DFT results

Task: estimate the r2SCAN+rVV10 result for NiSi8As8S7 in P1.
Answer: density 3.48 g/cm³, energy above competing phases 166 meV/atom and cohesive energy 3.97 eV/atom

Q: What does the study of doping limits (r2SCAN, against HSE06's band edges) give for chalcopyrite InLiSe2?
A: The n-type doping limit below the conduction-band bottom is -0.158 eV and the p-type doping limit above the valence-band top is 0.54 eV.